DFT results

- monoclinic HfO2(-111) bearing 2.3 terminal OH, 2.3 bridging OH and 2.3 H2O per nm² (hydroxylated), reaction O-H* + AlCl3 → O-AlCl2* + HCl (first ligand exchange), 1.31 nm² supercell: r2SCAN+rVV10 (remark: other bonds change too; charges from the smooth valence density) net Bader charge of the reacting H at the TS 0.50 e, net Bader charge of the reacting Al at the TS 2.47 e, net Bader charge of the reacting Cl at the TS -0.59 e